Simulation summary

In6AlAs2Bi5 (space group Cm, no. 8) by r²SCAN → mean bond length between the Bi site and its 4 nearest neighbours 2.885 Å
Zr5Zn (space group P4/mmm) by GGA-PBEsol → elastic stiffness c33 125.1 GPa, elastic stiffness c44 52.69 GPa, ν (Hill average) 0.352, polycrystalline longitudinal sound velocity 4.558 km s⁻¹, aggregate shear-wave velocity VS 2.181 km s⁻¹, Debye temperature from elastic constants 265.1 K
LaB4C4 (space group P-6m2, no. 187) by GGA-PBEsol → atomic volume 12.8 Å³/atom
SrCaS2O8 (space group R-3), -1.6% uniaxial strain along [0001] by HSE → theoretical minimum direct energy gap 8.118 eV, orientationally averaged effective hole mass (harmonic average) 3.028 mₑ, ΔE vs. the undeformed cell 0.624 meV atom⁻¹, σ (uniaxial, tension positive) -0.685 GPa